Q: What does ωB97X-D3(BJ) give for gaseous WOF4(AsH3)⁺ (doublet, cation of: (arsine)tetrafluorooxotungsten)?
A: The W Hirshfeld charge is 1.04 e, the O Hirshfeld charge is -0.21 e, the algebraically smallest Hirshfeld charge of an individual fluorine atom is -0.19 e, the most positive stockholder (Hirshfeld) charge of any F atom is -0.14 e, the Hirshfeld charge on the arsine ligand is 0.83 e and the Hirshfeld atomic spin population of tungsten is 0.01.

Task: estimate the LAK on r2SCAN geometries result for an In atom (neighbours O at 2.11, 2.11, 2.13, 2.16, 2.30 and 2.33 Å; nearest metal Ga at 3.03 Å; 3.62 Å from the defect) at an O vacancy (charge +1; the missing O was bonded to 2 Ga and 1 Zn; nearest metals Zn at 1.8 Å, Ga at 1.8 Å, Ga at 2.3 Å, Zn at 3.5 Å and In at 3.6 Å) in amorphous In-Ga-Zn-O (In:Ga:Zn = 1:4:1) (remark: not checked against measurements; a learned potential made the glass; the isotropic part lacks core polarization; this form is never the stable one in HSE06).
Answer: isotropic part of the ¹¹⁵In hyperfine tensor 35.3 MHz, ¹¹⁵In HFCC (smallest-magnitude principal component) 34.6 MHz, principal hyperfine parameter A_ii of ¹¹⁵In (second largest in magnitude) 34.9 MHz and ¹¹⁵In A-tensor principal value (largest by absolute value) 36.5 MHz

Task: estimate the r2SCAN+rVV10 on r2SCAN geometries result for an extra Rh atom in hydrogenated amorphous silicon nitride (SiN:H) with 20% H (mean over cells' lowest sites) (remark: not checked against measurements; the glass is a bond-switching model; the guest binds to a flaw of the glass in some cells; inside a band).
Answer: E(+3/+2) - E_VBM -0.51 eV

Task: estimate the r2SCAN+rVV10 result for the Mo(111)/wz-Al0.86Sc0.14N(0001)/Mo(111) heterostructure under short-circuit conditions (8 cation planes thick, ordered alloy with zigzag chains of the rarer cation, bcc Mo strained to fit the film, abrupt single-domain model, at the interface that the polarization points away from) (remark: not checked against measurements; the electrode is strained by up to 5.8%).
Answer: film–electrode spacing, measured from the outermost cations to the first electrode plane 2.34 Å, Δz_buckling (first electrode layer) 0.02 Å, σ_Bader (electrode half next to the interface) 3.73 e/nm², Bader atomic charge averaged over the film's outermost N atoms -2.10 e and maximum vertical offset Δz of the film's N from its outermost cations (positive toward the electrode) 0.71 Å

Task: estimate the ωB97M-V/SMD//B3LYP-D4 result for the aqueous oxidation of the Si-H bond of Si(OSiH3)(SiH3)2-H (a cluster model of silicon's native oxide) by HO2⁻ (3 further explicit waters, etchant at 1 mol/L, multistep oxidation) (remark: this method missed its lab check).
Answer: ΔE_elec of the reactant complex vs. separated reactants -28.0 kJ mol⁻¹, E_el(adduct intermediate) − E_el(separated reactants) -72.8 kJ mol⁻¹ and electronic energy of the post-reaction complex with respect to the separated reactants -505.2 kJ mol⁻¹

Task: estimate the r2SCAN+rVV10 result for a 6-atom Mg cluster on bare α-Al2O3(0001) (unreacted with the surface) (remark: this method missed its lab check; the flat form isn't level).
Answer: energy of the heaped or upright form less the flat-lying form 0.40 eV

Task: estimate the r2SCAN on HSE06 geometries result for a Cu–Al defect pair (Cu_i–Al_Si) in alpha-quartz SiO2 (charge -1, spin 1/2, about C2 symmetry, nucleus: O with 2 Si at 1.60 to 1.72 Å, 2.54 Å from the atom with the most spin, mean of 2 alike) (remark: this charge is never the stable one).
Answer: e²qQ/h for ¹⁷O -4.30 MHz and net unpaired spin inside the atomic Voronoi polyhedron 0.154 electrons

Task: estimate the B3LYP-D4/C-PCM result for the fourth transition state in the aqueous cleavage of the Si-O bond of Si(NHSiH3)(OSiH3)(OH)-OSiH3 (a cluster model of silicon oxynitride) by water (3 further explicit waters, in pure water, associative path; at this point: Si-O breaks).
Answer: r(Si–O_leaving) 2.264 Å and imaginary frequency magnitude 97 cm-1

Q: What does HSE06 hybrid DFT give for a Cr interstitial defect (Cr_i) in α-Ga2O3 (remark: a lower state may be missing; this method missed its lab check on levels)?
A: The FWHM at 300 K of the luminescence from hole capture by a centre of charge +2 is 0.79 eV.

Q: What does DD-RSH-CAM give for W at the Ge position (W_Ge) in α-quartz GeO2 (remark: spin-orbit coupling matters here, and is left out; less sure for a partly filled d or f shell; the host's gap may be too wide)?
A: The E(+2/+1) - E_VBM is 4.68 eV, the E_CBM - E(+2/+1) is 3.99 eV, the E(+1/0) - E_VBM is 6.28 eV and the E_CBM - E(+1/0) is 2.39 eV.

Q: What does scalar-relativistic ωB97M-V give for a neutral Ca atom interacting with a neutral Rb atom in vacuum (lowest-energy electronic solution found, head-on encounter, energy as E_CM) (remark: not checked against measurements)?
A: The r_min(E = 1000 eV) is 0.551 Å and the r_min(E = 3000 eV) is 0.379 Å.

Task: estimate the PBE0-D3(BJ)//ωB97X-D3(BJ) result for gaseous SiF(NH2) (name: amidofluorosilicon) (remark: not checked against measurements; the ion is at best metastable).
Answer: adiabatic electron affinity (EA_a) -0.18 eV and vertical electron detachment energy of the anion 0.62 eV

Q: What does rev-vdW-DF2//r2SCAN+rVV10 give for the reaction Hf(NMe2)4 → C8H23HfN4* + H* (by C-H scission; Hf(NMe2)4 = tetrakis(dimethylamido)hafnium) at a full inhibitor layer of butanal (bound by butanal → C4H7O* + ½ H2; 3.8 per nm²) on bare ruthenium(0001) (1.57 nm² supercell) (remark: not checked against measurements)?
A: The transition-state level, with the zero of energy at the separated reactants is 0.73 eV, the reaction barrier from the adsorbed state is 1.36 eV and the ΔE‡ shift of the TS level by the inhibitor (inhibited − uninhibited, best site on each) is 3.56 eV.

Task: estimate the PBE0-D3(BJ)/SMD//B3LYP-D4 result for H3PO4-induced Si–F bond rupture in SiF3-F in aqueous media (with 3 extra explicit water molecules and 1 M etchant, via an associative route) (remark: this method missed its lab check).
Answer: relative Gibbs energy of the post-reaction complex (25 °C, separated reactants as zero) 13.0 kJ mol⁻¹

Q: What does HSE06 on r2SCAN geometries give for an In atom (bonded to 6 O; 3.16 Å from the defect) at interstitial H (charge -1; as H on metal; nearest metals In at 1.8 Å, In at 2.1 Å, Zn at 2.6 Å, Ga at 3.1 Å and In at 3.2 Å) in amorphous In-Ga-Zn-O (In:Ga:Zn = 3:1:2) (remark: such values missed their lab check, which had only other elements; a learned potential made the glass; usually not the lowest form at this charge)?
A: The indium-115 quadrupolar coupling C_Q is 139 MHz.

Task: estimate the LAK on r2SCAN geometries result for an O atom (bonded to 2 In and 2 Zn at 2.06 to 2.17 Å) in amorphous In-Ga-Zn-O (In:Ga:Zn = 3:1:1) (pristine, quenched model 4) (remark: such values missed their lab check; a learned potential made the glass).
Answer: ¹⁷O quadrupolar coupling constant C_Q 3.14 MHz

Q: What does r2SCAN meta-GGA give for Ge at the B position (Ge_B) in c-BN?
A: The QTAIM charge of the Ge atom with the defect in the +1 charge state is 2.19 e.

Task: estimate the r2SCAN-D4/SMD//B3LYP-D4 with 12 explicit outer waters result for the aqueous ligand substitution [In(C2H7NO)(H2O)4]³⁺ + C2H7NO → [In(C2H7NO)2(H2O)2]³⁺ + 2 H2O (ligand, in any protonation state: ethanolamine) (remark: the same calculation in ωB97M-V/SMD missed its lab check; the method's mean absolute error on like measurements is 1.9 log units; a structure keeps a stray imaginary mode).
Answer: log10 of the stability constant at 25 °C 2.9

Q: What does PBEsol on HSE06 geometries give for La on Hf's site in monoclinic HfO2 in P21/c (charge 0, spin 1/2, about C1 symmetry, nucleus: Hf with 7 O at 2.00 to 2.30 Å, 2.1 Å from the atom with the most spin)?
A: The net unpaired spin inside the atomic Voronoi polyhedron is -0.009 electrons.

Task: estimate the transition-state theory on HSE06-D3(BJ)//r2SCAN+rVV10 result for the ligand transfer F* + AlCl(CH3)2 → CH3* + AlFCl(CH3), which hands CH3 to a top La atom (originally bonded to 9 F) on LaF3 (0001) (1.33 nm² surface cell) (remark: r2SCAN+rVV10 missed its lab check on barriers; a higher saddle may lie on the way; a lower path may exist; the products lie above the transition state).
Answer: log10(k/s⁻¹) from the adsorbed state at 150 °C -14.5, log10(k/s⁻¹) from the adsorbed state at 250 °C -9.4 and log10(k/s⁻¹) from the adsorbed state at 350 °C -6.0

Task: estimate the r2SCAN on r2SCAN+rVV10 geometries result for a C atom (bonded to 3 H and N; one of 6 alike) of gaseous tris(dimethylamino)phosphine (P(NMe2)3) (free molecule).
Answer: ground-state Bader charge of C 0.33 e, Bader charge on core-ionised C, counting the hole's positive charge -0.75 e and spread of initial-state C 1s binding-energy shifts over like sites (maximum minus minimum) 0.13 eV

Task: estimate the HSE06 + Boltzmann transport with a constant mean free path result for LaNiGa2 in Cmmm (relaxed using the r2SCAN functional, a the shortest axis and b the longest) (remark: the same calculation in r2SCAN missed its lab check; so anisotropic that a polycrystal's value can lie far from the mean).
Answer: effective carrier density derived from the magnitude of the averaged Hall coefficient at 295 K 7.03 ×10²² cm⁻³ and μ_H(295 K) per nm of mean free path 0.659 cm² V⁻¹ s⁻¹

Task: estimate the HSE06-D3(BJ)//r2SCAN+rVV10 result for the reaction Hf* + 4 F* + 3 C2H6(g) → Hf vacancy + HfF(C2H5)3(g) + 3 HF(g) at a top Hf atom (originally bonded to already come out onto the surface, 6.3 Å from its site, and has 6 F) on fluorinated monoclinic HfO2(-111), with 18.3 F per nm² (in a rebuilt form of the surface, 1.31 nm² cell) (remark: r2SCAN+rVV10 missed its lab check on which materials etch; the surface has many rebuilt forms, and lower ones may exist; the surface is metastable, as it has a lower form).
Answer: ΔE_overall per atom removed 9.78 eV

Q: What does HSE06 on r2SCAN geometries give for interstitial H (charge 0; as H on metal; nearest metals Zn at 1.7 Å, In at 2.3 Å, Zn at 2.4 Å, Zn at 2.6 Å and In at 3.2 Å) in amorphous InZnO_x (In/Zn = 2/1) (remark: not checked against measurements; a learned potential made the glass; the structure isn't a minimum in HSE06; this form is never the stable one in HSE06)?
A: The root-mean-square width of the entire electron spin resonance spectrum arising from indium, gallium and hydrogen hyperfine interactions is 22.6 mT, the rms width of the whole ESR spectrum from In, Ga and H hyperfine coupling with the dominant nucleus omitted is 15.6 mT and the spin participation ratio (as a fraction of a cell of about 170 atoms) is 0.037.